Simulation summary

Compound & Case & Functional & Remark & Result \\
\hline
silicon (001)-2x1 passivated with hydrogen except at the sites involved & reaction F* + H* → HF(g) (recombinative desorption) at facing atoms of two dimer rows (Si-F and Si-H), 2.36 nm² cell & HSE06-D3(BJ)//r2SCAN+rVV10 & its k-points omit Γ, so the gap may be too wide & slab ε_LUMO referenced to the vacuum level (after the step, any evolved gas removed) -3.75 eV \\
α-cristobalite SiO2(101) with 4.9 NH2 per nm² & reaction N-H* + ZrCp(NMe2)3 → N-Zr(C5H5)(NMe2)2* + HNMe2 (first ligand exchange), 1.63 nm² cell & HSE06-D3(BJ)//r2SCAN+rVV10 & the surface is metastable, as it has a lower form & slab ε_LUMO referenced to the vacuum level (after the step, any evolved gas removed) -0.81 eV \\
β-Si3N4(0001) terminated with 6.0 NH2 and 6.0 NH groups per nm² & reaction Ga-N-H* + AlMe3 → Ga-N-AlMe2* + CH4 (next cycle's ligand exchange; following N-H* + GaMe3 → N-GaMe2* + CH4 and then N-GaMe2* + NH3 → N-GaMe(NH2)* + CH4 and then N-GaMe(NH2)* + NH3 → N-Ga(NH2)2* + CH4; the grafted Ga is bonded to one N and one NH2 of the surface), 1.50 nm² cell & HSE06-D3(BJ)//r2SCAN+rVV10 & - & slab ε_LUMO referenced to the vacuum level (after the step, any evolved gas removed) -0.96 eV \\
Ge(111), with one H on each top Ge atom & etch step (*Ge)SiHF2 → *GeH + SiF2(g) (SiF2 leaving), 1.25 nm² cell & HSE06-D3(BJ)//r2SCAN+rVV10 & its k-points omit Γ, so the gap may be too wide & position of the slab's lowest empty electronic level after the step and loss of any gaseous product (vacuum level set to zero) -3.06 eV \\